Within DFT-r2SCAN, the (101) surface of MgBeS2 [I-42d] is found to have a surface energy γ of 0.8 J m-2.
Within r²SCAN+U, ZnNi9O10 [P-1, no. 2] is found to have a calculated bandgap energy of 3.0 eV.
Within DFT-r2SCAN, RhPtGe4 (101) [P4/mmm, no. 123] is found to have a surface energy γ of 0.7 J m-2.
Within DFT-r2SCAN, InAlP2 (110) [Pna21, no. 33] is found to have a surface energy γ of 0.8 J m-2.